pristine Cu(111), ordered monolayer of the phosphonic acid C4H11O3P (R-PO(OH)2 → RPO3H* + ½ H2, R = butyl)
functional: optB88-vdW on rev-vdW-DF2 geometries
remark: this kind of calculation missed its lab check
most favourable monolayer density in terms of energy per molecule (of 3.64, 4.55 and 5.21): 4.55 molecules/nm²

unfunctionalized TiN(100), ordered monolayer of the carboxylic acid C13H26O2 (R-COOH → RCOO* + ½ H2, R = dodecyl)
functional: optB88-vdW on rev-vdW-DF2 geometries
remark: this kind of calculation missed its lab check
most favourable monolayer density in terms of energy per molecule (of 3.2, 3.74 and 4.48): 4.48 molecules/nm²

(101) face of α-cristobalite (SiO2) bearing 4.9 single silanol groups per square nanometre, ordered monolayer of the silanetriol C12H12O3Si (O-H* + R-Si(OH)3 → O-Si(OH)2R* + H2O, R = biphenyl-4-yl)
functional: optB88-vdW on rev-vdW-DF2 geometries
remark: this kind of calculation missed its lab check; the silanes aren't cross-linked; at one density or more, includes a rearrangement of the surface
energetically most favourable coverage on a per-molecule basis, of 2.45 and 4.9: 2.45 molecules/nm²

pristine Ru(0001), ordered monolayer of the alcohol C4H10O (R-OH → RO* + ½ H2, R = butyl)
functional: optB88-vdW on rev-vdW-DF2 geometries
remark: this kind of calculation missed its lab check
most favourable monolayer density in terms of energy per molecule (of 3.97, 4.54 and 5.29): 3.97 molecules/nm²